Within r2SCAN+rVV10, HgZnTe2 [Pmn21] is found to have an EFG tensor eigenvalue V$_{zz}$ for Zn of -0.42 ×10²¹ V/m², an EFG asymmetry (Zn) of 0.33, an unsigned quadrupole coupling constant (QCC) of Zn of 1.25 MHz and a highest-frequency Zn NQR line of 0.367 MHz.
orthorhombic YRh$_2$Ga$_5$ [Immm] was studied in r²SCAN, where its EFG tensor eigenvalue V$_{zz}$ for Y equals 9.09 ×10²¹ V/m², its EFG asymmetry (Y) equals 0.17, its EFG tensor eigenvalue V$_{zz}$ for Rh equals -4.24 ×10²¹ V/m² and its EFG asymmetry (Rh) equals 0.06.
Within r²SCAN, Sc4AuC2 [Cmcm] is found to have an EFG tensor eigenvalue V$_{zz}$ for C of 0.45 ×10²¹ V/m² and an EFG asymmetry (C) of 0.88.
Within r²SCAN, orthorhombic LaPd$_{10}$Pt$_2$ [Fmmm] is found to have an EFG tensor eigenvalue V$_{zz}$ for La of 1.12 ×10²¹ V/m², an EFG asymmetry (La) of 0.75, an unsigned quadrupole coupling constant (QCC) of La of 5.59 MHz and a highest-frequency La NQR line of 1.13 MHz.
Pd4Cu3Ag2 [C2/m] was studied in r²SCAN, where its EFG tensor eigenvalue V$_{zz}$ for Ag equals 2.18 ×10²¹ V/m² and its EFG asymmetry (Ag) equals 0.97.
monoclinic TlAgHfSe$_2$S [P2$_1$/m] was studied in r2SCAN+rVV10, where its EFG tensor eigenvalue V$_{zz}$ for Tl equals -3.24 ×10²¹ V/m², its EFG asymmetry (Tl) equals 0.04, its EFG tensor eigenvalue V$_{zz}$ for Ag equals -1.79 ×10²¹ V/m², its EFG asymmetry (Ag) equals 0.61, its EFG tensor eigenvalue V$_{zz}$ for Hf equals -8.86 ×10²¹ V/m² and its EFG asymmetry (Hf) equals 0.77.
Within r2SCAN+U, triclinic Ba$_2$CuMgSb$_2$F$_{14}$ [P$\bar{1}$] is found to have an EFG tensor eigenvalue V$_{zz}$ for Mg of -1.08 ×10²¹ V/m², an EFG asymmetry (Mg) of 0.29, an unsigned quadrupole coupling constant (QCC) of Mg of 5.17 MHz and a highest-frequency Mg NQR line of 1.53 MHz.
tetragonal NbV$_5$Mo$_4$ [P4/mmm] was studied in r²SCAN, where its EFG tensor eigenvalue V$_{zz}$ for Nb equals -3.06 ×10²¹ V/m², its EFG asymmetry (Nb) equals 0.00, its unsigned quadrupole coupling constant (QCC) of Nb equals 23.7 MHz and its highest-frequency Nb NQR line equals 3.95 MHz.
monoclinic Zr$_5$TiIr$_6$ [C2/m] was studied in r²SCAN, where its EFG tensor eigenvalue V$_{zz}$ for Ti equals 1.06 ×10²¹ V/m², its EFG asymmetry (Ti) equals 0.77, its unsigned quadrupole coupling constant (QCC) of Ti equals 6.35 MHz and its highest-frequency Ti NQR line equals 1.27 MHz.
cubic thallium hexachlorostannate [Fm$\bar{3}$m] was studied in r2SCAN+rVV10, where its EFG tensor eigenvalue V$_{zz}$ for Tl equals 0.00 ×10²¹ V/m², its EFG tensor eigenvalue V$_{zz}$ for Sn equals 0.00 ×10²¹ V/m², its EFG tensor eigenvalue V$_{zz}$ for Cl equals 14.8 ×10²¹ V/m², its EFG asymmetry (Cl) equals 0.00, its unsigned quadrupole coupling constant (QCC) of Cl equals 29.1 MHz and its highest-frequency Cl NQR line equals 14.6 MHz.
Within r²SCAN, hexagonal Y$_3$CuGa$_3$Ge$_2$ [P$\bar{6}$2m] is found to have an EFG tensor eigenvalue V$_{zz}$ for Y of 2.69 ×10²¹ V/m², an EFG asymmetry (Y) of 0.50, an EFG tensor eigenvalue V$_{zz}$ for Cu of -2.27 ×10²¹ V/m², an EFG asymmetry (Cu) of 0.00, an unsigned quadrupole coupling constant (QCC) of Cu of 12.1 MHz and a highest-frequency Cu NQR line of 6.03 MHz.
Within r²SCAN, tetragonal BaAu$_2$Zn$_9$ [I4$_1$/amd] is found to have an EFG tensor eigenvalue V$_{zz}$ for Ba of -0.75 ×10²¹ V/m², an EFG asymmetry (Ba) of 0.00, an unsigned quadrupole coupling constant (QCC) of Ba of 4.29 MHz and a highest-frequency Ba NQR line of 2.15 MHz.